## the reaction SiHN(CH2CH(CH3)(O))(CH3)2* → dmap* + SiH* on Ni(111), dmap: 1-dimethylamino-2-propoxide
r²SCAN+rVV10//rev-vdW-DF2 results
remark: the same calculation in rev-vdW-DF2 missed its lab check
activation barrier from the adsorbed reactant: 0.29 eV

## Si0.75Ge0.25(110) strained to Si, with nitrided SiO2 on top, Si atom (bonded to 1 O at 1.64 Å and 3 Si at 2.35 to 2.37 Å; bonded to the added O; 1.1 Å into the Si0.75Ge0.25 from the interface) at an N dangling bond (backed by two Si) with O in place of the N (charge 0; 0.1 Å into the amorphous SiO2 from the interface) in a stack
r²SCAN ΔSCF on HSE06 geometries results
remark: atoms' shifts narrowly missed their lab check; one small model of the interface; the frozen core made Si's shifts 12% too large in test molecules
core-level Si 2p binding-energy shift (relative to the same atom without the defect): 0.45 eV

## HfO2, recoiling O atom, monoclinic baddeleyite structure, axes a < b < c, β = 99°, bonded to 4 Hf, 192-atom cell at 0 K, kicked along [1 0.58 -0.25], 31° from pointing at a bonded neighbour, on a line that passes 1.0 Å from the O atom 2.8 Å ahead, one trajectory after a recoil of 35.7 eV
r²SCAN molecular dynamics results
kinetic energy of the struck atom (at 313.05 fs): 0.20 eV
kinetic energy of the struck atom (at 470.54 fs): 0.05 eV

## Al(iPr-amd)I2 adsorbed on Al/Cu-terminated θ-CuAl2(101), iPr-amd: N,N'-diisopropylacetamidinate
detailed balance with unit sticking on r²SCAN+rVV10//rev-vdW-DF2 results
remark: the same calculation in rev-vdW-DF2 missed its lab check on binding energies; some starts fell apart, so it may be short-lived
log10 of the desorption rate constant in s⁻¹ (200 °C): 4.7
log10 of the desorption rate constant in s⁻¹ (300 °C): 7.4
log10 of the desorption rate constant in s⁻¹ (400 °C): 9.2

## clean (100)-oriented MgO surface, surface O atom (bonded to 4 Mg, and to Si of the adsorbate; 0.3 Å above the adsorbate-free surface's top heavy atom) beside intact adsorbed SiH2I2, coverage 0.71 per nm²
r²SCAN on r²SCAN+rVV10 geometries results
Bader charge of O (ground state): -1.69 e
Bader charge of O (with the core hole, counting its charge): -0.99 e

## amorphous Ga-Zn-O with Ga:Zn = 2:1, Zn atom (bonded to 5 O; 3.06 Å from the defect) at an O vacancy (charge 0; the missing O was bonded to 2 Ga and 1 Zn; nearest metals Ga at 1.4 Å, Ga at 1.5 Å, Zn at 2.1 Å, Zn at 3.1 Å and Ga at 3.1 Å)
LAK on r²SCAN geometries results
remark: such values missed their lab check; a learned potential made the glass
quadrupole coupling C_Q of ⁶⁷Zn: -8.4 MHz

## reaction H2O2* → 2 OH* on Ir(111) precovered with 2.5 Me-amd per nm², 1.61 nm² cell, Me-amd: N,N'-dimethylacetamidinate
rev-vdW-DF2 results
remark: this method missed its lab check on clean surfaces' barriers
activation barrier from the adsorbed reactant: 0.14 eV
reverse activation barrier from the separately adsorbed products: 2.37 eV

## reaction Al(C2H5)(Cp)* → Al(C2H5)* + (Cp)* on Al-terminated NiAl(100)
harmonic transition-state theory on rev-vdW-DF2 results
remark: this method missed its lab check on barriers
log10 of the backward rate constant in s⁻¹ (300 °C, per site at unit coverages): 0.4

## cyclo[C(CH2O)CHCHCHCH] adsorbed on Rh(100)
r²SCAN+rVV10//rev-vdW-DF2 results
remark: the same calculation in rev-vdW-DF2 missed its lab check
formation energy (against H2O(g), CH4(g) and H2(g)): 4.82 eV

## amorphous In-Ga-Zn-O (In:Ga:Zn = 2:3:1), O atom (bonded to 2 In and 2 Ga; 3.51 Å from the defect) at interstitial H (charge +1; as a hydroxyl; nearest metals Ga at 2.4 Å, Ga at 2.5 Å, Ga at 2.6 Å, In at 2.8 Å and Zn at 2.8 Å)
DFT (r2SCAN) results
remark: not checked against measurements; a learned potential made the glass; without the cell's charged background, about 0.2 eV higher per unit of positive charge; with the core hole its sign may differ
initial-state O 1s binding-energy shift (relative to its element's mean in the defect-free film): 0.22 eV
initial-state O 1s binding-energy shift (relative to the same atom without the defect): 0.01 eV

## amorphous In-Ga-Zn-O (In:Ga:Zn = 1:4:1), Ga atom (bonded to 5 O; 3.84 Å from the defect) at an O vacancy (charge +2; the missing O was bonded to 1 In, 2 Ga and 1 Zn; nearest metals In at 2.4 Å, Ga at 2.5 Å, Zn at 2.7 Å, Ga at 2.8 Å and Zn at 3.2 Å)
HSE06 on r²SCAN geometries results
remark: such values missed their lab check; a learned potential made the glass; includes a lasting rearrangement of the glass
quadrupole coupling C_Q of ⁷¹Ga: -21.0 MHz

## dissociation of adsorbed WOF4 into adsorbed WF4 and O on W-covered, Si-terminated tetragonal WSi2(112) (18.5 W nm⁻²), 1.24 nm² cell
r²SCAN+rVV10//rev-vdW-DF2 results
remark: the same calculation in rev-vdW-DF2 missed its lab check on clean surfaces' barriers; the barrier may be too high, as the path starts above the reactants' lowest state; the surface itself rearranges; the layer is metastable; it binds differently on the clean surface; the clean surface's value is doubtful; further bonds break past the saddle
energy of the transition state less that on the clean surface, both relative to the gas: -5.98 eV

## Al2Sc [No. 227], free-standing [110] nanowire (d = 0.8 nm), 15 atoms per repeat, as Al10Sc5
DFT (r2SCAN) results
share of the bulk's bonds lost in the ideal cut (bonds of up to 3.76 Å): 37 %
share of undercoordinated atoms in the ideal cut: 93 %

## free-standing ZrO2 slab (parent phase: polar orthorhombic Pca21, orientation: (011), cation layers: 8), polar axis c, with 1 × (O replaced by NH) on each face per 38 Å² cell
r²SCAN+rVV10 results
remark: not checked against measurements; it may have no barrier to the lower form; only metastable
effective coordination number in cation layer 7 (counted from the polarization's positive face): 6.5
effective coordination number in cation layer 8 (counted from the polarization's positive face): 5.1

## interphase-boundary diffusion of C along coincidence-matched Mo(110)/Ta-terminated WC-prototype TaN(0001), matched at 15:14 surface cells, rotated by 0.4°, TaN strained by 1.4% and -0.7%
DFT (PBEsol) results
remark: the same calculation in r2SCAN missed its lab check; an idealized interface
activation energy including any defect formation (along [-111]): 2.93 eV
activation energy including any defect formation (along [1-12]): 2.93 eV
activation energy in the easiest direction minus the bulk's: 1.60 eV
activation energy in the easiest direction minus the bulk's, plus the segregation energy: -0.53 eV

## PdSi [No. 62], cleavage along the (001) plane, MnP-type structure, axes b < a < c, cut between atomic planes 0.89 Å apart, with Si outermost on both sides
DFT (r2SCAN) results
traction (at a rigid opening of 0.15 Å): 13.5 GPa
traction (at a rigid opening of 0.3 Å): 20.6 GPa
traction (at a rigid opening of 0.45 Å): 23.6 GPa
traction (at a rigid opening of 0.55 Å): 24.1 GPa
traction (at a rigid opening of 0.6 Å): 23.9 GPa
traction (at a rigid opening of 0.8 Å): 22.1 GPa